According to HSE06 hybrid DFT, interstitial H near the interface of Si4O5N2 on Si(001) (8.2 Å into the Si from interface 2, bonded to 2 Si at charge +1, bonded to 1 Si at charge -1) (remark: one site in one model; a metastable level; this method missed its lab check) has a 0/-1 trap level above the valence band edge of amorphous Si4O5N2 of 2.95 eV and an EC − Et (0/-1, a-Si4O5N2) of 3.06 eV.